{"formula": "In3Al3Co8Mn2", "sg": "Pm", "xc": "HISS", "calculated band gap [eV]": 0.00}
{"formula": "Cd2Zn3S2Se3", "sg": "R3m", "case": "(11-20) surface, 6.0 Å film", "xc": "DFT (LDA)", "calculated band gap [eV]": 1.72}
{"formula": "WTiSi2C4", "sg": "P3m1", "case": "(11-20) surface, 7.9 Å film", "xc": "N12", "calculated band gap [eV]": 0.00}
{"formula": "Ba4SbAsH2", "sg": "Imma", "xc": "mBEEF", "calculated band gap [eV]": 1.19}
{"formula": "Sn4MoS10", "sg": "C2/m", "case": "free-standing 2D crystal, 1 layer", "xc": "HISS", "remark": "doubtful", "calculated band gap [eV]": 1.16}
{"formula": "Ir2WTi3", "case": "(110)-oriented film, about 9 Å thick ({110} on the underlying cubic axes)", "xc": "DFT-PBEsol", "calculated band gap [eV]": 0.00}
{"formula": "AuAsO3", "sg": "C2/m", "xc": "DFT-HSE06", "calculated band gap [eV]": 0.33}
{"formula": "InIrZrMg(110) surface", "sg": "F-43m", "case": "4.6 Å film", "xc": "DFT-HSE06", "calculated band gap [eV]": 0.00}
{"formula": "orthorhombic BeSiN2", "xc": "HSE12s", "calculated band gap [eV]": 6.67}
{"formula": "ScPd4Au5", "sg": "P-1", "case": "(001) surface, 18.2 Å film", "xc": "r²SCAN+SOC", "calculated band gap [eV]": 0.00}
{"formula": "Bi2AuAgSr2", "sg": "P-4m2", "xc": "DFT-HSE06", "calculated band gap [eV]": 0.00}
{"formula": "GaPt2Mg4Ge", "case": "(11-20)-oriented film, about 11 Å thick (on the ordered crystal's own axes)", "xc": "DFT-PBEsol", "calculated band gap [eV]": 0.00}